Calculated properties

Crystal; Space group; Method; Log moment slope with log volume; Hydrostatic bulk modulus [GPa]
ordered Ni₃Sn₀.₂₅Ge₀.₇₅; P4/mmm; r2SCAN; 3.29; 206